Simulation summary

Q: What does r2SCAN give for the Ti-Co-Ni compound Ti2Co3Ni3 in P-6m2?
A: The largest atomic moment is 1.31 μB, the magnetisation is 0.41 T, the size of the spin polarisation at Fermi level is 55 % and the lead of parallel spins over the best other order is 45 meV per magnetic atom.

Task: estimate the r²SCAN+U result for yttrium iron oxide (YFe2O5) in P-1 (remark: the magnetic order is undecided).
Answer: largest atomic moment 3.67 μB, magnetisation 0.00 T and lead of parallel spins over the best other order -71 meV per magnetic atom

Q: What does r²SCAN+U give for Mn5Ti(PO4)6 in P1 (remark: the magnetic order is undecided)?
A: The largest atomic moment is 4.23 μB, the magnetisation is 0.35 T and the lead of parallel spins over the best other order is -2 meV per magnetic atom.

Task: estimate the r2SCAN result for the Ir-Cu compound IrCu3 in P6_3/mcm (remark: the magnetic order is undecided).
Answer: largest atomic moment 0.31 μB, magnetisation 0.00 T, size of the spin polarisation at Fermi level 0.00 % and lead of parallel spins over the best other order -1 meV per magnetic atom

Task: estimate the r2SCAN result for CsNb6W3Si18N36 in P-6m2 (remark: the magnetic order is undecided).
Answer: largest atomic moment 0.21 μB, magnetisation 0.01 T and size of the spin polarisation at Fermi level 64 %

Task: estimate the r²SCAN+U result for Ti2RuO6 in P42/mnm.
Answer: largest atomic moment 1.11 μB, magnetisation 0.00 T and lead of parallel spins over the best other order -13 meV per magnetic atom

Q: What does r2SCAN give for the Mn-Ag-Al compound Mn9Ag2Al5 in P4mm (remark: the magnetic order is undecided)?
A: The largest atomic moment is 3.88 μB, the magnetisation is 0.48 T and the size of the spin polarisation at Fermi level is 15 %.

Q: What does r2SCAN give for Sr12GdBi11Cu12S36 in Pm (remark: the magnetic order is undecided)?
A: The largest atomic moment is 6.96 μB, the magnetisation is 0.05 T and the lead of parallel spins over the best other order is 0.0 meV per magnetic atom.

Task: estimate the r²SCAN+rVV10 result for protactinium telluride (PaTe3) in P2_1/m (remark: the magnetic order is undecided).
Answer: largest atomic moment 0.57 μB, magnetisation 0.00 T, size of the spin polarisation at Fermi level 0.00 % and lead of parallel spins over the best other order -1 meV per magnetic atom

Q: What does r2SCAN give for Ni2Te in C2/m (remark: the magnetic order is undecided)?
A: The largest atomic moment is 0.58 μB, the magnetisation is 0.08 T, the size of the spin polarisation at Fermi level is 14 % and the lead of parallel spins over the best other order is -1.7 meV per magnetic atom.

Q: What does r2SCAN give for vanadium nickel silicide (VNiSi) in P-62m?
A: The largest atomic moment is 1.45 μB, the magnetisation is 0.00 T, the size of the spin polarisation at Fermi level is 0.00 % and the lead of parallel spins over the best other order is -46 meV per magnetic atom.

Q: What does r2SCAN give for lithium manganese oxide (Li15MnO8) in Pmm2?
A: The largest atomic moment is 1.68 μB and the magnetisation is 0.10 T.